Computed values

With AM05, we obtain for Au2Pb2BiSb [P-4m2] an energy of mixing from AuPbSb and AuPbBi in the F-43m structure of 0.327 meV/atom.